Relaxed structures from a DFT study of the reaction O-H* + (O)2MoCl3* → (O)3MoCl2* + HCl (later ligand exchange; following O-H* + MoCl5 → O-MoCl4* + HCl and then O-H* + O-MoCl4* → (O)2MoCl3* + HCl; the grafted Mo is bonded to two O and one OH of the surface) on hydroxylated α-Al2O3(0001), with 15.3 bridging OH per nm²

They can include metastable forms and reference structures, such as a clean host or a free molecule. Learned potentials proposed many of the starting structures, and made any amorphous part.

A slab (Al49Cl2H18MoO84, net moment 1 μB), relaxed in r2SCAN+rVV10 with the first 35 atoms held:
154
Lattice="12.5758 0 0 -6.2879 10.891 0 0 0 22.5" pbc="T T F"
Al 0.001 0 6
Al 8.085 1.556 6
Al 3.594 3.112 6
Al -0.897 4.668 6
Al 7.187 6.224 6
Al 2.696 7.78 6
Al -1.796 9.335 6
O 11.002 0.59 6.137
O 1.299 1.069 6.137
O 3.871 1.453 6.137
O 6.511 2.146 6.137
O 9.383 2.625 6.137
O -0.621 3.009 6.137
O 2.019 3.702 6.137
O 4.892 4.181 6.137
O 7.464 4.565 6.137
O -2.472 5.258 6.137
O 0.401 5.737 6.137
O 2.972 6.121 6.137
O 5.612 6.814 6.137
O -4.091 7.293 6.137
O -1.519 7.677 6.137
O 1.121 8.369 6.137
O 3.994 8.848 6.137
O 6.565 9.233 6.137
O -3.37 9.925 6.137
O -0.498 10.404 6.137
O 2.074 10.788 6.137
Al 5.39 1.038 7.002
Al 0.899 2.594 7.002
Al 8.984 4.149 7.002
Al 4.492 5.705 7.002
Al 0.001 7.261 7.002
Al -4.49 8.817 7.002
Al 3.594 10.373 7.002
Al 2.695 0.521 7.281
Al 10.781 2.076 7.281
Al 6.289 3.629 7.282
Al 1.797 5.186 7.283
Al -2.692 6.742 7.28
Al 5.389 8.299 7.279
Al 0.898 9.855 7.28
O 4.279 0.069 8.272
O 6.79 0.561 8.276
O 9.596 0.934 8.277
O -0.213 1.622 8.279
O 2.298 2.114 8.282
O 5.108 2.492 8.28
O 7.87 3.179 8.281
O 10.383 3.671 8.277
O 0.617 4.044 8.278
O 3.38 4.734 8.285
O 5.89 5.232 8.287
O 8.701 5.601 8.279
O -1.114 6.289 8.282
O 1.399 6.781 8.277
O 4.212 7.156 8.287
O 6.969 7.842 8.281
O -3.095 8.334 8.276
O -0.286 8.71 8.278
O 2.476 9.402 8.275
O 4.992 9.892 8.276
O -4.781 10.264 8.276
Al 12.572 0.001 9.149
Al 7.195 6.223 9.138
Al 2.687 7.779 9.148
Al -1.797 9.339 9.143
Al 8.084 1.557 9.155
Al 3.596 3.11 9.16
Al -0.893 4.664 9.156
Al 5.392 1.038 9.611
Al 0.899 2.592 9.617
Al 8.99 4.143 9.613
Al 4.487 5.702 9.62
Al -0.008 7.258 9.618
Al -4.487 8.819 9.606
Al 3.585 10.388 9.604
O 3.787 8.748 10.444
O -3.176 9.832 10.426
O 8.36 0.12 10.463
O 11.196 0.477 10.453
O 1.119 0.945 10.466
O 3.875 1.679 10.461
O 6.697 2.031 10.468
O 9.201 2.515 10.466
O -0.619 3.232 10.462
O 2.206 3.587 10.472
O 4.709 4.078 10.477
O 7.458 4.78 10.459
O -2.289 5.147 10.463
O 0.219 5.63 10.465
O 2.975 6.346 10.472
O 5.806 6.716 10.502
O 8.288 7.185 10.478
O -1.534 7.901 10.468
O 1.301 8.253 10.467
O 6.559 9.429 10.466
O -0.675 10.295 10.455
Al 5.332 8.323 11.329
Al 2.716 0.511 11.38
Al 10.793 2.07 11.392
Al 6.283 3.611 11.4
Al 1.798 5.181 11.403
Al -2.686 6.743 11.405
Al 0.901 9.85 11.398
Al 0.008 0.025 11.725
Al 8.072 1.569 11.728
Al 3.562 3.115 11.743
Al -0.92 4.697 11.729
Al 7.188 6.182 11.693
Al 2.664 7.792 11.726
Al -1.8 9.36 11.704
O 6.936 0.442 12.602
O 9.614 1.09 12.566
O -0.418 1.531 12.614
O 2.419 1.97 12.578
O 5.112 2.655 12.574
O 7.665 3.093 12.624
O -2.05 3.556 12.598
O 0.617 4.218 12.574
O 3.167 4.641 12.636
O 6.054 5.118 12.621
O 8.716 5.799 12.573
O -1.339 6.222 12.605
O 1.557 6.666 12.616
O 4.24 7.352 12.564
O -3 8.314 12.58
O -0.28 8.869 12.555
O 2.279 9.32 12.619
O 5.164 9.766 12.552
H 3.013 9.956 12.628
O -4.718 10.39 12.573
O -2.205 10.873 12.607
H 4.83 0.6 12.656
H 0.337 2.14 12.673
H 8.426 3.697 12.659
H 3.926 5.245 12.673
H -0.619 6.865 12.692
O 6.847 7.75 12.723
H 7.275 0.17 13.457
H 9.792 1.321 13.478
H 2.642 1.653 13.456
H 5.274 2.863 13.493
H -1.704 3.305 13.458
H 0.776 4.451 13.488
H 6.432 4.84 13.459
H 8.955 6.005 13.485
H 1.913 6.396 13.466
H 4.364 7.644 13.468
Mo -4.552 8.775 13.548
H -0.172 9.053 13.488
H 5.313 9.705 13.504
Cl -3.565 7.588 15.339
Cl 6.783 9.872 15.27

A slab (Al49Cl2H18MoO84, net moment 1 μB), relaxed in r2SCAN+rVV10 with the first 35 atoms held:
154
Lattice="12.5758 0 0 -6.2879 10.891 0 0 0 22.5" pbc="T T F"
Al 0.001 0 6
Al 8.085 1.556 6
Al 3.594 3.112 6
Al -0.897 4.668 6
Al 7.187 6.224 6
Al 2.696 7.78 6
Al -1.796 9.335 6
O 11.002 0.59 6.137
O 1.299 1.069 6.137
O 3.871 1.453 6.137
O 6.511 2.146 6.137
O 9.383 2.625 6.137
O -0.621 3.009 6.137
O 2.019 3.702 6.137
O 4.892 4.181 6.137
O 7.464 4.565 6.137
O -2.472 5.258 6.137
O 0.401 5.737 6.137
O 2.972 6.121 6.137
O 5.612 6.814 6.137
O -4.091 7.293 6.137
O -1.519 7.677 6.137
O 1.121 8.369 6.137
O 3.994 8.848 6.137
O 6.565 9.233 6.137
O -3.37 9.925 6.137
O -0.498 10.404 6.137
O 2.074 10.788 6.137
Al 5.39 1.038 7.002
Al 0.899 2.594 7.002
Al 8.984 4.149 7.002
Al 4.492 5.705 7.002
Al 0.001 7.261 7.002
Al -4.49 8.817 7.002
Al 3.594 10.373 7.002
Al 2.695 0.522 7.281
Al 10.78 2.075 7.279
Al 6.288 3.631 7.283
Al 1.799 5.186 7.284
Al -2.694 6.741 7.279
Al 5.389 8.298 7.28
Al 0.9 9.855 7.282
O 4.274 0.068 8.28
O 6.788 0.56 8.277
O 9.594 0.933 8.275
O -0.214 1.623 8.276
O 2.3 2.116 8.28
O 5.106 2.49 8.282
O 7.868 3.178 8.281
O 10.382 3.668 8.271
O 0.618 4.045 8.277
O 3.379 4.734 8.284
O 5.89 5.23 8.283
O 8.7 5.602 8.279
O -1.115 6.291 8.287
O 1.4 6.783 8.279
O 4.212 7.156 8.283
O 6.973 7.842 8.279
O -3.091 8.338 8.278
O -0.287 8.709 8.285
O 2.476 9.4 8.28
O 4.988 9.895 8.269
O -4.774 10.267 8.277
Al 12.57 0.001 9.141
Al -0.893 4.658 9.148
Al 7.189 6.221 9.15
Al -1.799 9.339 9.138
Al 8.086 1.553 9.154
Al 3.596 3.115 9.164
Al 2.697 7.778 9.154
Al 5.391 1.047 9.614
Al 0.902 2.593 9.616
Al 8.974 4.138 9.606
Al 4.493 5.706 9.621
Al 0.002 7.259 9.616
Al -4.5 8.826 9.606
Al 3.591 10.377 9.608
O 11.187 0.487 10.449
O -2.281 5.126 10.441
O 6.537 9.449 10.433
O 8.364 0.122 10.463
O 1.116 0.953 10.458
O 3.87 1.676 10.468
O 6.696 2.037 10.469
O 9.199 2.518 10.463
O -0.616 3.233 10.462
O 2.206 3.588 10.474
O 4.708 4.079 10.479
O 7.459 4.795 10.46
O 0.219 5.631 10.466
O 2.975 6.345 10.469
O 5.81 6.718 10.484
O 8.308 7.203 10.472
O -1.541 7.904 10.488
O 1.305 8.256 10.47
O 3.802 8.743 10.459
O -3.18 9.813 10.469
O -0.67 10.296 10.454
Al -2.684 6.684 11.331
Al 2.694 0.518 11.392
Al 10.788 2.075 11.391
Al 6.289 3.633 11.409
Al 1.806 5.185 11.401
Al 5.38 8.319 11.377
Al 0.92 9.854 11.396
Al -0.013 0.022 11.703
Al 8.066 1.58 11.726
Al 3.564 3.114 11.749
Al -0.907 4.692 11.726
Al 7.165 6.243 11.725
Al 2.681 7.797 11.73
Al -1.764 9.385 11.693
O 8.726 5.819 12.523
O -4.78 10.368 12.538
O 6.937 0.444 12.598
O 9.607 1.108 12.571
O -0.418 1.53 12.61
O 2.414 1.97 12.586
O 5.114 2.657 12.579
O 7.666 3.102 12.623
O -2.045 3.567 12.597
O 0.622 4.226 12.577
O 3.169 4.643 12.637
O 6.051 5.129 12.623
O -1.351 6.237 12.579
O 1.558 6.672 12.611
H -0.62 6.873 12.648
O 4.239 7.339 12.563
O 6.812 7.834 12.63
O -0.271 8.873 12.559
O 2.282 9.324 12.623
O 5.117 9.803 12.561
H 3.025 9.951 12.63
O -2.218 10.871 12.606
H 4.795 0.624 12.676
H 0.343 2.132 12.664
H 8.422 3.71 12.656
H 3.932 5.244 12.665
O -2.951 8.342 12.737
H 7.282 0.179 13.454
H 9.767 1.364 13.479
H 2.605 1.648 13.471
H 5.274 2.881 13.496
H -1.701 3.315 13.457
H 0.793 4.442 13.493
H 6.406 4.907 13.489
H 8.892 5.968 13.462
H 1.907 6.402 13.463
H 4.42 7.513 13.486
H -0.147 9.074 13.486
H 5.241 9.701 13.506
Mo -4.442 8.804 13.564
Cl 8.028 7.057 15.236
Cl -4.698 10.232 15.4

A slab (Al49Cl2H18MoO84, net moment 1 μB), relaxed in r2SCAN+rVV10 with the first 35 atoms held:
154
Lattice="12.5758 0 0 -6.2879 10.891 0 0 0 22.5" pbc="T T F"
Al 0.001 0 6
Al 8.085 1.556 6
Al 3.594 3.112 6
Al -0.897 4.668 6
Al 7.187 6.224 6
Al 2.696 7.78 6
Al -1.796 9.335 6
O 11.002 0.59 6.137
O 1.299 1.069 6.137
O 3.871 1.453 6.137
O 6.511 2.146 6.137
O 9.383 2.625 6.137
O -0.621 3.009 6.137
O 2.019 3.702 6.137
O 4.892 4.181 6.137
O 7.464 4.565 6.137
O -2.472 5.258 6.137
O 0.401 5.737 6.137
O 2.972 6.121 6.137
O 5.612 6.814 6.137
O -4.091 7.293 6.137
O -1.519 7.677 6.137
O 1.121 8.369 6.137
O 3.994 8.848 6.137
O 6.565 9.233 6.137
O -3.37 9.925 6.137
O -0.498 10.404 6.137
O 2.074 10.788 6.137
Al 5.39 1.038 7.002
Al 0.899 2.594 7.002
Al 8.984 4.149 7.002
Al 4.492 5.705 7.002
Al 0.001 7.261 7.002
Al -4.49 8.817 7.002
Al 3.594 10.373 7.002
Al 2.696 0.521 7.279
Al 10.779 2.076 7.281
Al 6.29 3.631 7.281
Al 1.797 5.188 7.284
Al -2.693 6.741 7.28
Al 5.388 8.297 7.28
Al 0.9 9.853 7.281
O 4.275 0.067 8.278
O 6.789 0.559 8.278
O 9.597 0.931 8.277
O -0.21 1.621 8.282
O 2.298 2.113 8.285
O 5.109 2.492 8.275
O 7.869 3.176 8.28
O 10.384 3.668 8.275
O 0.616 4.044 8.279
O 3.378 4.735 8.282
O 5.89 5.23 8.283
O 8.699 5.597 8.272
O -1.115 6.29 8.281
O 1.399 6.783 8.279
O 4.209 7.155 8.284
O 6.966 7.846 8.28
O -3.095 8.341 8.277
O -0.285 8.712 8.278
O 2.478 9.4 8.28
O 4.992 9.89 8.277
O -4.78 10.268 8.277
Al 7.191 6.219 9.146
Al -1.794 9.337 9.144
Al 6.283 10.888 9.138
Al 8.089 1.555 9.156
Al 3.601 3.119 9.153
Al -0.897 4.666 9.154
Al 2.692 7.777 9.158
Al 5.403 1.037 9.606
Al 0.897 2.599 9.616
Al 8.981 4.145 9.611
Al 4.49 5.711 9.622
Al -0.004 7.261 9.617
Al -4.498 8.81 9.605
Al 3.583 10.373 9.612
O 11.189 0.488 10.444
O 3.886 1.691 10.446
O 8.288 7.167 10.438
O 8.356 0.118 10.465
O 1.12 0.944 10.482
O 6.697 2.032 10.467
O 9.197 2.517 10.465
O -0.619 3.233 10.464
O 2.205 3.589 10.473
O 4.707 4.081 10.473
O 7.457 4.781 10.461
O -2.288 5.142 10.455
O 0.215 5.633 10.466
O 2.973 6.345 10.474
O 5.802 6.713 10.491
O -1.539 7.904 10.46
O 1.3 8.255 10.472
O 3.801 8.739 10.459
O 6.568 9.447 10.48
O -3.204 9.836 10.451
O -0.689 10.293 10.462
Al 2.741 0.555 11.324
Al 10.78 2.084 11.39
Al 6.288 3.621 11.399
Al 1.795 5.19 11.405
Al -2.71 6.737 11.374
Al 5.369 8.299 11.391
Al 0.894 9.846 11.405
Al 12.526 0.028 11.696
Al 8.063 1.567 11.73
Al 3.569 3.139 11.737
Al -0.922 4.706 11.728
Al 7.18 6.217 11.714
Al 2.677 7.799 11.738
Al -1.815 9.335 11.714
O -3.067 8.257 12.518
O 5.137 9.776 12.546
O 6.924 0.441 12.604
O 9.611 1.098 12.562
O -0.417 1.53 12.614
O 2.426 1.969 12.562
O 5.106 2.649 12.569
O 7.659 3.088 12.626
O -2.044 3.56 12.603
O 0.613 4.224 12.576
O 3.163 4.649 12.639
O 6.044 5.111 12.609
O 8.718 5.758 12.557
O -1.36 6.231 12.6
O 1.551 6.672 12.613
O 4.232 7.342 12.586
O -0.299 8.869 12.568
O 2.268 9.324 12.623
H 3.01 9.951 12.639
O -2.249 10.857 12.593
H 4.793 0.575 12.678
H 0.338 2.141 12.655
H 8.411 3.703 12.656
H 3.915 5.264 12.679
H -0.641 6.878 12.687
O 6.86 7.746 12.664
O -4.779 10.427 12.702
H 2.687 1.656 13.431
H 7.262 0.165 13.459
H 9.787 1.31 13.478
H 5.276 2.865 13.486
H -1.684 3.294 13.453
H 0.777 4.464 13.488
H 6.399 4.851 13.462
H 9.016 5.934 13.452
H 1.901 6.415 13.469
H 4.419 7.588 13.496
H -0.202 9.042 13.505
H 5.287 9.628 13.494
Mo -4.522 8.891 13.552
Cl 6.321 9.054 15.254
Cl -3.11 8.579 15.388

A slab (Al49Cl2H18MoO84, net moment 1 μB), relaxed in r2SCAN+rVV10 with the first 35 atoms held:
154
Lattice="12.5758 0 0 -6.2879 10.891 0 0 0 22.5" pbc="T T F"
Al 0.001 0 6
Al 8.085 1.556 6
Al 3.594 3.112 6
Al -0.897 4.668 6
Al 7.187 6.224 6
Al 2.696 7.78 6
Al -1.796 9.335 6
O 11.002 0.59 6.137
O 1.299 1.069 6.137
O 3.871 1.453 6.137
O 6.511 2.146 6.137
O 9.383 2.625 6.137
O -0.621 3.009 6.137
O 2.019 3.702 6.137
O 4.892 4.181 6.137
O 7.464 4.565 6.137
O -2.472 5.258 6.137
O 0.401 5.737 6.137
O 2.972 6.121 6.137
O 5.612 6.814 6.137
O -4.091 7.293 6.137
O -1.519 7.677 6.137
O 1.121 8.369 6.137
O 3.994 8.848 6.137
O 6.565 9.233 6.137
O -3.37 9.925 6.137
O -0.498 10.404 6.137
O 2.074 10.788 6.137
Al 5.39 1.038 7.002
Al 0.899 2.594 7.002
Al 8.984 4.149 7.002
Al 4.492 5.705 7.002
Al 0.001 7.261 7.002
Al -4.49 8.817 7.002
Al 3.594 10.373 7.002
Al 2.695 0.521 7.28
Al 10.78 2.075 7.279
Al 6.287 3.63 7.282
Al 1.799 5.187 7.284
Al -2.693 6.741 7.279
Al 5.388 8.3 7.281
Al 0.901 9.855 7.282
O 4.276 0.066 8.28
O 6.788 0.562 8.277
O 9.594 0.936 8.274
O -0.213 1.623 8.276
O 2.3 2.115 8.279
O 5.105 2.491 8.283
O 7.866 3.18 8.283
O 10.381 3.668 8.272
O 0.618 4.044 8.277
O 3.379 4.733 8.284
O 5.889 5.229 8.285
O 8.698 5.601 8.281
O -1.114 6.29 8.286
O 1.403 6.782 8.28
O 4.211 7.155 8.285
O 6.972 7.842 8.278
O -3.09 8.337 8.276
O -0.285 8.707 8.283
O 2.476 9.402 8.278
O 4.989 9.897 8.268
O -4.772 10.267 8.275
Al 12.571 0.001 9.146
Al -0.893 4.657 9.149
Al 7.187 6.224 9.146
Al -1.796 9.335 9.136
Al 8.086 1.553 9.156
Al 3.593 3.114 9.16
Al 2.696 7.782 9.161
Al 5.392 1.041 9.612
Al 0.898 2.59 9.615
Al 8.972 4.141 9.607
Al 4.492 5.708 9.618
Al 0.009 7.256 9.618
Al -4.498 8.827 9.603
Al 3.591 10.382 9.61
O 11.188 0.492 10.45
O -2.283 5.129 10.442
O 6.545 9.457 10.425
O 8.363 0.128 10.461
O 1.118 0.953 10.459
O 3.868 1.668 10.466
O 6.692 2.039 10.469
O 9.193 2.523 10.466
O -0.618 3.235 10.462
O 2.204 3.581 10.475
O 4.702 4.08 10.484
O 7.449 4.8 10.468
O 0.223 5.629 10.469
O 2.982 6.332 10.479
O 5.807 6.723 10.489
O 8.313 7.2 10.464
O -1.535 7.899 10.484
O 1.313 8.246 10.47
O 3.801 8.745 10.452
O -3.175 9.807 10.465
O -0.663 10.291 10.452
Al -2.681 6.687 11.336
Al 2.693 0.5 11.391
Al 10.784 2.078 11.394
Al 6.278 3.634 11.395
Al 1.809 5.18 11.407
Al 5.383 8.348 11.374
Al 0.933 9.847 11.394
Al -0.01 0.034 11.717
Al 8.058 1.589 11.731
Al 3.548 3.076 11.743
Al -0.905 4.692 11.727
Al 7.176 6.261 11.712
Al 2.713 7.782 11.746
Al -1.753 9.376 11.69
O 8.719 5.812 12.525
O 5.116 9.823 12.542
O -4.776 10.366 12.538
O 6.937 0.444 12.602
O 9.599 1.123 12.571
O -0.42 1.545 12.612
O 2.41 1.942 12.587
O 5.114 2.67 12.57
O 7.643 3.127 12.618
O -2.051 3.574 12.594
O 0.623 4.223 12.579
O 6 5.189 12.639
O -1.348 6.235 12.582
O 1.589 6.658 12.621
O 4.271 7.463 12.627
O 6.835 7.848 12.608
O -0.261 8.865 12.556
O 2.288 9.322 12.607
H 3.037 9.941 12.631
O -2.21 10.859 12.602
H 4.81 0.602 12.673
H 0.334 2.155 12.664
H 8.406 3.729 12.651
O 3.152 4.588 12.66
H 3.987 5.068 12.697
H -0.622 6.875 12.652
O -2.945 8.326 12.719
H 4.69 6.639 12.894
H 7.29 0.172 13.452
H 9.78 1.338 13.486
H 2.59 1.618 13.474
H 5.289 2.828 13.497
H -1.718 3.321 13.459
H 0.789 4.448 13.495
H 6.368 4.955 13.499
H 8.879 5.973 13.464
H 1.935 6.419 13.484
H -0.131 9.061 13.484
H 5.156 9.563 13.463
Mo -4.424 8.805 13.561
Cl 8.006 7.067 15.23
Cl -4.537 10.24 15.403
